Calculated properties

Crystal & Space group & Case & Theory & Result \\
\hline
rhombohedral hafnium cobalt copper germanide Hf$_2$CoCuGe$_2$ & R3m, #160 & Ru$_{\mathrm{Co}}$, substitution level 1/4 & GGA-PBEsol & lattice parameter a 4.144 Å; c-axis length 20.34 Å; mean dopant–neighbour distance over the 8 closest atoms 2.565 Å; relative change in mean atomic volume 2.134 % \\
monoclinic tantalum niobium nitride TaNb$_5$N$_6$ & Cm, #8 & Bi$_{\mathrm{Nb}}$ (site 1 of 5), substitution level 1/15 & r²SCAN & lattice parameter a 12.40 Å; cell length b 2.991 Å; c-axis length 7.659 Å; mean dopant–neighbour distance over the 6 closest atoms 2.418 Å; relative change in mean atomic volume 2.568 % \\